V_As centre in the near-interface region of Al2O3 on cation-terminated In0.5Ga0.5As(001), 4.8 Å into the In0.5Ga0.5As from interface 2, the lower cation-terminated (001) face of In0.5Ga0.5As against Al2O3, at a site bonded to 2 Ga + 2 In; TASK (remark: one site in one model; one charge is only metastable; the defect moves or rebonds away from this site; includes a wider rearrangement of the stack; not converged with the cell's size; the same calculation in HSE06 missed its lab check); trap energy E_T − E_V for the -2/-3 transition, with respect to the In0.5Ga0.5As valence band: 0.99 eV